DFT results

formula	case	theory	result
gaseous WOCl4(C2H4)⁻	doublet, anion of: tetrachloro(ethylene)oxotungsten	ωB97X-D3(BJ)	Hirshfeld spin on each Cl 0.06; Hirshfeld spin population on the ethylene ligand 0.00
gaseous Zr(tBu)Cl3⁻	doublet, anion of: (tert-butyl)trichlorozirconium	ωB97X-D3(BJ)	Hirshfeld spin on each Cl 0.04